Computed values

Task: estimate the r²SCAN+rVV10 shifted to the HSE06 gap result for K3Tl3SnBr8 (space group R-3m, rhombohedral).
Answer: photon energy at which the direct absorption coefficient reaches 1 μm⁻¹ 3.74 eV, calculated absorption edge offset above Eg 0.07 eV, photon energy at which the direct absorption coefficient reaches 10 μm⁻¹ 4.34 eV, α_dir(589 nm) 0.00 per μm and ideal solar conversion efficiency of a 0.5 micron thick PV cell without phonon-assisted absorption 0.4 %

Task: estimate the r²SCAN shifted to the HSE06 gap result for RaAl(BO3)F2 (space group P63/m).
Answer: photon energy at which the direct absorption coefficient reaches 1 μm⁻¹ 8.44 eV, calculated absorption edge offset above Eg 0.70 eV, photon energy at which the direct absorption coefficient reaches 10 μm⁻¹ 9.15 eV, α_dir(589 nm) 0.00 per μm and ideal solar conversion efficiency of a 0.5 micron thick PV cell without phonon-assisted absorption 0.0 %

Task: estimate the r²SCAN shifted to the HSE06 gap result for CdPtF6 (space group R-3, rhombohedral).
Answer: photon energy at which the direct absorption coefficient reaches 1 μm⁻¹ 4.68 eV, calculated absorption edge offset above Eg 0.23 eV, photon energy at which the direct absorption coefficient reaches 10 μm⁻¹ 4.92 eV, α_dir(589 nm) 0.00 per μm and ideal solar conversion efficiency of a 0.5 micron thick PV cell without phonon-assisted absorption 0.0 %

Q: What does r²SCAN+rVV10 shifted to the HSE06 gap give for K2BaZn2S4 (space group C2/m)?
A: The photon energy at which the direct absorption coefficient reaches 1 μm⁻¹ is 3.40 eV, the calculated absorption edge offset above Eg is 0.30 eV, the photon energy at which the direct absorption coefficient reaches 10 μm⁻¹ is 4.25 eV, the α_dir(589 nm) is 0.00 per μm and the ideal solar conversion efficiency of a 0.5 micron thick PV cell without phonon-assisted absorption is 1.8 %.

Q: What does r²SCAN shifted to the HSE06 gap give for La2CuTiO6 (space group P2_1/c, monoclinic)?
A: The photon energy at which the direct absorption coefficient reaches 1 μm⁻¹ is 3.34 eV, the calculated absorption edge offset above Eg is 0.38 eV, the photon energy at which the direct absorption coefficient reaches 10 μm⁻¹ is 3.40 eV, the α_dir(589 nm) is 0.00 per μm and the ideal solar conversion efficiency of a 0.5 micron thick PV cell without phonon-assisted absorption is 1.8 %.

Task: estimate the r²SCAN+rVV10 shifted to the HSE06 gap result for cadmium fluorosulfate (CdS2O6F2) (space group P-3, trigonal).
Answer: photon energy at which the direct absorption coefficient reaches 1 μm⁻¹ 7.66 eV, calculated absorption edge offset above Eg 1.11 eV, photon energy at which the direct absorption coefficient reaches 10 μm⁻¹ 8.09 eV, α_dir(589 nm) 0.00 per μm and ideal solar conversion efficiency of a 0.5 micron thick PV cell without phonon-assisted absorption 0.0 %

Task: estimate the r²SCAN+rVV10 shifted to the HSE06 gap result for H2BOF3 (space group P2_1/c, monoclinic).
Answer: photon energy at which the direct absorption coefficient reaches 1 μm⁻¹ 10.81 eV, calculated absorption edge offset above Eg 0.41 eV, photon energy at which the direct absorption coefficient reaches 10 μm⁻¹ 11.46 eV, α_dir(589 nm) 0.00 per μm and ideal solar conversion efficiency of a 0.5 micron thick PV cell without phonon-assisted absorption 0.0 %

Task: estimate the r²SCAN shifted to the HSE06 gap + spin-orbit coupling result for PbB4O7 (space group Pmn21).
Answer: photon energy at which the direct absorption coefficient reaches 1 μm⁻¹ 5.61 eV, calculated absorption edge offset above Eg 0.57 eV, photon energy at which the direct absorption coefficient reaches 10 μm⁻¹ 5.68 eV, α_dir(589 nm) 0.00 per μm and ideal solar conversion efficiency of a 0.5 micron thick PV cell without phonon-assisted absorption 0.0 %